When intermetallic TmZnSn₂ (space group P4/nmm) is calculated with r2SCAN, the D(E) averaged from about 0.2 eV below to about 0.2 eV above E_F is 1.054 states/eV per atom, the spin polarization near the Fermi level is -57.55 % and the largest local spin magnetic moment μ_spin is 1.518 Bohr magnetons.

We ran r2SCAN on Sc5Bi4Te (space group I4/m) and found that its D(E) averaged from about 0.2 eV below to about 0.2 eV above E_F is 0.307 states/eV per atom.

When a (001)-oriented film of intermetallic Ba₃Pd₃Cu (slab thickness of about 15 Å, surface indexed in the ordered cell) is calculated with r2SCAN, the D(E) averaged from about 0.2 eV below to about 0.2 eV above E_F is 0.318 states/eV per atom.

We ran r2SCAN on a (112̄0)-oriented surface of intermetallic NbAuAl (space group P6₃/mmc) (4.4 Å thick) and found that its D(E) averaged from about 0.2 eV below to about 0.2 eV above E_F is 0.587 states/eV per atom.

When a (110)-oriented surface of intermetallic YScIrZn (space group F4̄3m) (4.7 Å thick) is calculated with r2SCAN+SOC, the D(E) averaged from about 0.2 eV below to about 0.2 eV above E_F is 0.988 states/eV per atom.

We ran HSE06 on the (010) surface of Pd2Au3Sn2 (space group C2/m) (7.0 Å film) (remark: doubtful) and found that its D(E) averaged from about 0.2 eV below to about 0.2 eV above E_F is 0.302 states/eV per atom.

When L12 PuPd₃ (space group Pm3̄m) is calculated with r2SCAN, the D(E) averaged from about 0.2 eV below to about 0.2 eV above E_F is 2.611 states/eV per atom and the ⟨v_F⟩ is 1.074 10⁵ m/s.

When a (112̄0)-oriented surface of SrY₂S₃ (strontium yttrium sulfide) (space group P3̄m1) (4.0 Å thick) is calculated with r2SCAN+SOC, the D(E) averaged from about 0.2 eV below to about 0.2 eV above E_F is 0.523 states/eV per atom.

When a (110)-oriented surface of intermetallic Au₄Ag (space group C2/m) (6.9 Å thick) is calculated with PBEsol, the D(E) averaged from about 0.2 eV below to about 0.2 eV above E_F is 0.282 states/eV per atom.

When intermetallic HfTa₄Nb₅ (space group P4/mmm) is calculated with HSE06, the D(E) averaged from about 0.2 eV below to about 0.2 eV above E_F is 1.183 states/eV per atom.

When intermetallic YGa₃Al₂ (space group P3̄m1) is calculated with LDA, the D(E) averaged from about 0.2 eV below to about 0.2 eV above E_F is 0.212 states/eV per atom.

When a freestanding sheet of TaWS₄ (tantalum tungsten sulfide) (space group Pmmn) (layer count 3) is calculated with HSE06+D3(BJ), the D(E) averaged from about 0.2 eV below to about 0.2 eV above E_F is 0.268 states/eV per atom.

When a (110)-oriented surface of intermetallic WMo₂Co₂ (space group I4mm) (10.9 Å thick) is calculated with r2SCAN+rVV10, the D(E) averaged from about 0.2 eV below to about 0.2 eV above E_F is 0.736 states/eV per atom, the spin polarization near the Fermi level is -30.36 % and the largest local spin magnetic moment μ_spin is 1.651 Bohr magnetons.

We ran PBEsol on the (11-20) surface of La2RhAs2 (space group P63/mmc) (4.2 Å film) and found that its D(E) averaged from about 0.2 eV below to about 0.2 eV above E_F is 0.796 states/eV per atom.

We ran r2SCAN on intermetallic V₂Au₃ (space group P4/nmm) (remark: doubtful: the cells may be in different spin or electronic states, so their differences needn't come from the stated change) and found that its D(E) averaged from about 0.2 eV below to about 0.2 eV above E_F is 0.733 states/eV per atom and its spin polarization near the Fermi level is 45.32 %.

We ran r2SCAN on a (110)-oriented surface of MgNiN (magnesium nickel nitride) (space group P4/mmm) (13.2 Å thick) and found that its D(E) averaged from about 0.2 eV below to about 0.2 eV above E_F is 0.378 states/eV per atom and its spin polarization near the Fermi level is -23.61 %.